Computed values

Crystal	System	Method	Remark	Result
amorphous In-Ga oxide (In:Ga = 1:1)	Ga atom (bonded to 4 O; 3.65 Å from the defect) at an O vacancy holding two H (charge 0; as two H on metals; the missing O was bonded to 2 In and 1 Ga; nearest metals Ga at 1.9 Å, In at 2.1 Å, In at 2.2 Å, Ga at 3.6 Å and In at 3.7 Å)	LAK on r²SCAN geometries	such values missed their lab check; a learned potential made the glass	⁷¹Ga quadrupolar coupling constant C_Q -18.0 MHz
aqueous cleavage of the B-N bond of B(OH)2-NHBH2 (a cluster model of boron nitride) by HF	1 M etchant, 3 more waters treated explicitly, associative channel	B3LYP-D4/C-PCM	this method missed its lab check	Gibbs free energy rise ΔG (25 °C, between the two barrier-defining points of ωB97M-V) 68.6 kJ mol⁻¹
reduced-density amorphous InGaZnO4 (ρ = 4.75 g cm⁻³)	O atom (bonded to 1 Ga and 2 Zn; 2.66 Å from the defect) at an O vacancy holding two H (charge 0; as two H on metals; the missing O was bonded to 1 In and 3 Zn; nearest metals Zn at 1.9 Å, In at 2.0 Å, Zn at 2.1 Å, Zn at 2.9 Å and Zn at 3.1 Å)	DFT-r2SCAN	such values missed their lab check; a learned potential made the glass	¹⁷O QCC (C_Q) 5.18 MHz; EFG asymmetry parameter η 0.36
bare Cu(111) versus methylated amorphous SiO2 (SiOCH model) with 2.8 Si-CH3 per nm² and 1.4 OH per nm²	initial uptake of bis(ethylcyclopentadienyl)ruthenium after the inhibitor 1-hexyne (100 Pa; a full layer wherever it stays), precursor gas at 10 Pa	transition-state theory on rev-vdW-DF2//r²SCAN+rVV10 (no better than guessing on published processes)	this method missed its lab check on sticking probabilities; first steps on ideal surfaces, not a film's selectivity; one patch of a glass that a learned potential made; the slab may have a lower form; this approach missed its lab check on selectivity; uptake on Cu(111) is rough; uptake on SiOCH may be too high	orders of magnitude by which uptake on Cu(111) is faster than on SiOCH at 250 °C -25.4; orders of magnitude by which uptake on Cu(111) is faster than on SiOCH at 350 °C -21.9
bare Mo(110)	reaction SiH2(NEt2)2 → SiH(NEt2)2* + H* (SiH2(NEt2)2 = bis(diethylamino)silane), 1.12 nm² cell, gas at 10 Pa	transition-state theory on rev-vdW-DF2//r²SCAN+rVV10	this method missed its lab check on sticking probabilities; an upper limit; no saddle was found	log10 of the reaction probability at 250 °C 0.0
bare (0001)-oriented ruthenium surface	N atom (bonded to H and 2 C, and to Ru of the surface) of intact adsorbed imidazole, adsorption density 0.99 nm⁻²	r²SCAN ΔSCF on r²SCAN+rVV10 geometries	its lab check passed, but had no case like this	N 1s binding energy (referenced to the Fermi level, calibrated to one measured line) 400.18 eV
gas-phase dissociative ionization e⁻ + HfCl2(OMe) → HfCl2 + OCH3⁺ (rearranged) + 2 e⁻	-	r²SCAN-D4//ωB97X-D3(BJ)	not checked against measurements	thermochemical threshold Eth(0 K) 12.75 eV
MoO2Br2 + BH3 → MoH(O)(BH2O)Br2 (addition, gas phase)	-	ωB97X-D3(BJ)	-	Hirshfeld stockholder charge of the first reactant's molybdenum atom 0.83 e; length of the boron–hydrogen bond that reacts in the second reactant 1.20 Å; BO_Mayer(B–H) of the reacting bond in reactant 2 0.98; Hirshfeld charge on B in the second reactant 0.18 e
the reaction AlHCl* → AlH* + Cl* on Cu(111)	-	harmonic transition-state theory on r²SCAN+rVV10//rev-vdW-DF2	the same calculation in rev-vdW-DF2 missed its lab check on barriers	200 °C forward rate constant, log10(k/s⁻¹) 7.5; 300 °C forward rate constant, log10(k/s⁻¹) 8.4; 400 °C forward rate constant, log10(k/s⁻¹) 9.1; log10 of the reverse reaction rate per site in s⁻¹ at unit coverages and 300 °C 11.5
monoclinic HfO2(001) on amorphous SiO2	O vacancy with 2 La in place of 2 Hf beside it (charge -2; 1.0 Å into the monoclinic HfO2 from the interface; nearest its centre are La at 1.7 Å, La at 1.9 Å and O at 2.1 Å) in a stack	PBEsol on HSE06 geometries	atoms' shifts narrowly missed their lab check; one small model of the interface; includes a wider rearrangement of the stack	initial-state Si 2p BE with the defect minus that without it, for one atom 3.0 Å from the defect center -1.03 eV; initial-state O 1s BE with the defect minus that without it, for one atom 3.0 Å from the defect center -0.04 eV; initial-state O 1s BE with the defect minus that without it, for one atom 3.1 Å from the defect center -0.56 eV; initial-state Hf 4f BE with the defect minus that without it, for one atom 3.1 Å from the defect center -0.76 eV; initial-state O 1s BE with the defect minus that without it, for one atom 3.2 Å from the defect center -0.74 eV; initial-state O 1s BE with the defect minus that without it, for one atom 3.4 Å from the defect center -0.13 eV
HCl on OH/H-terminated GaN(10-10), one OH per top Ga and one H per top N	coverage 1.01 per nm², reacted: split into Cl (unbound) and H (on O), 1 Cl-H bond opened	r²SCAN+rVV10	-	net Bader charge on the adsorbate's original atoms -0.12 e; vacuum level shift upon adsorption 0.62 eV
amorphous oxide with a metal composition of In:Ga:Zn = 3:1:2	36 In atoms, defect-free, melt-quenched sample 2	LAK on r²SCAN geometries	such values missed their lab check, which had only other elements; a learned potential made the glass	mean absolute ¹¹⁵In quadrupolar coupling constant C_Q over all sites 191 MHz; average absolute ¹¹⁵In NQCC (C_Q) across the 17 sites bonded to 5 O atoms 220 MHz; average absolute ¹¹⁵In NQCC (C_Q) across the 18 sites bonded to 6 O atoms 164 MHz
HN(CH3)2 on the Mo/Si-terminated (110) surface of tetragonal MoSi2	-	detailed balance with unit sticking on optB88-vdW//rev-vdW-DF2	the same calculation in rev-vdW-DF2 missed its lab check on binding energies	log₁₀ of the desorption rate coefficient in s⁻¹ at 200 °C 3.2; log₁₀ of the desorption rate coefficient in s⁻¹ at 300 °C 5.6; log₁₀ of the desorption rate coefficient in s⁻¹ at 400 °C 7.2
gas-phase reaction ZrCp2Me2 + NH3 → ZrCp2Me(NH2) + CH4	-	CCSD(T)//PBE0-D3(BJ)	not checked against measurements; the barrier from the reactants' complex may be much higher	enthalpy of activation at 298 K (one step, relative to separated reactants) 68.4 kJ mol⁻¹
InAs (F-43m) at 6.25% Zn occupancy of the In site (1.1×10²¹ Zn atoms per cm³)	periodic dopant array, charge state q = 0, cell fixed to the undoped r2SCAN+rVV10 lattice, no SOC	TASK on r²SCAN geometries	not checked against measurements	εv − εF 0.281 eV; depth of EF below the CB edge 0.962 eV
the gas-phase dissociative electron attachment e⁻ + SFBr → SBr⁻ + F	-	ωB97M-V//ωB97X-D3(BJ)	not checked against measurements	thermochemical threshold Eth(0 K) 0.99 eV